Computed values

| formula | system | functional | remark | binding energy (positive if bound) relative to 2 separate atoms of interstitial F 4.7 Å into the amorphous Si4O5N2 (Fermi level at the VBM of Si) [eV] |
|---|---|---|---|---|
| O vacancy with 2 F atoms added near the interface between Si₄O₅N₂ and Si(001) | 4.7 angstroms inside the Si₄O₅N₂ (amorphous) from interface 1 | r²SCAN | one site in one model; the defect moves or rebonds away from this site; its rebonding leaves an atom further out short of a bond; its depth differs with its charge; not checked against measurements | 5.75 |